{"formula": "Ag3PS4", "sg": "Pmn21", "xc": "DFT-PBEsol", "hole effective mass mh* harmonically averaged over directions [m₀]": 0.777}
{"formula": "H2 La2 S1 Te1", "sg": "P-3m1, #164", "xc": "DFT-r2SCAN", "hole effective mass mh* harmonically averaged over directions [m₀]": 0.732}